Computed values

Task: estimate the PBE result for the orthorhombic nickel germanide (010) surface (#62) (6.9 Å film).
Answer: electronic density of states near the Fermi level (within about 0.4 eV) 0.520 states/eV per atom

Q: What does PBEsol give for F4 Nb1 S2 Ta1 (#123)?
A: The electronic density of states near the Fermi level (within about 0.4 eV) is 0.457 states/eV per atom.

Q: What does PBE give for MoN (molybdenum mononitride) (#194)?
A: The electronic density of states near the Fermi level (within about 0.4 eV) is 0.424 states/eV per atom.

Task: estimate the PBEsol result for C2 N1 Nb2 Ta4 (#1).
Answer: electronic density of states near the Fermi level (within about 0.4 eV) 0.351 states/eV per atom and Ta₄Nb₂N₃–Ta₄Nb₂C₃ mixing energy (Cm endmembers as reference) -14.62 meV/atom

Q: What does PBE give for a neutral zirconium vacancy defect in ordered Zr₀.₂₅Ti₀.₇₅Si (#36) (32-atom cell)?
A: The electronic density of states near the Fermi level (within about 0.4 eV) is 0.496 states/eV per atom.

Q: What does PBE+D3(BJ) give for P substituting for Se in HfSeTe (P3m1) (1 in 9)?
A: The electronic density of states near the Fermi level (within about 0.4 eV) is 0.206 states/eV per atom.

Task: estimate the LDA result for Nb1 Se2 Te2 W1 (#156) (remark: doubtful: the average over energy may be far from the value at the Fermi level itself, and can even change the other way).
Answer: electronic density of states near the Fermi level (within about 0.4 eV) 0.456 states/eV per atom

Task: estimate the PBE result for Ge1 Si3 Sn2 (#156) (remark: doubtful).
Answer: electronic density of states near the Fermi level (within about 0.4 eV) 0.094 states/eV per atom

Q: What does r²SCAN give for C5 Si4 Ta1 (#156)?
A: The electronic density of states near the Fermi level (within about 0.4 eV) is 0.189 states/eV per atom.

Task: estimate the r2SCAN+SOC result for rhombohedral antimony (#166) (remark: doubtful: the k-mesh, or the interpolation on it, may be too coarse).
Answer: electronic density of states near the Fermi level (within about 0.4 eV) 0.160 states/eV per atom

Task: estimate the PBEsol result for fluorine-site oxygen in Cu2 F1 N1 (#115) (25% O).
Answer: electronic density of states near the Fermi level (within about 0.4 eV) 0.363 states/eV per atom

Q: What does PBEsol give for hafnium-site molybdenum (6-fold site) in Ge2 Hf3 (#127) (1 in 18)?
A: The electronic density of states near the Fermi level (within about 0.4 eV) is 0.575 states/eV per atom.

Task: estimate the LDA result for HfZrV2S8 (C2/m).
Answer: electronic density of states near the Fermi level (within about 0.4 eV) 0.560 states/eV per atom, spin polarization ratio near the Fermi energy 39.76 % and maximum spin magnetic moment on a single atom 0.658 μB

Task: estimate the PBE result for HfTa2NbC4 (Cmmm).
Answer: electronic density of states near the Fermi level (within about 0.4 eV) 0.309 states/eV per atom

Task: estimate the PBE result for a neutral antimony vacancy defect in Al1 In1 P1 Sb1 (#160) (28-atom cell).
Answer: electronic density of states near the Fermi level (within about 0.4 eV) 0.167 states/eV per atom

Q: What does r²SCAN give for C1 N1 Nb2 (#44)?
A: The electronic density of states near the Fermi level (within about 0.4 eV) is 0.482 states/eV per atom.